{"formula": "LiBi3S5", "sg": "C2/m", "xc": "r2SCAN+rVV10", "atomic volume [Å³ per atom]": 23.9}
{"formula": "KBa3Zr2Nb2O12", "sg": "P-4m2", "xc": "r²SCAN", "atomic volume [Å³ per atom]": 14.1}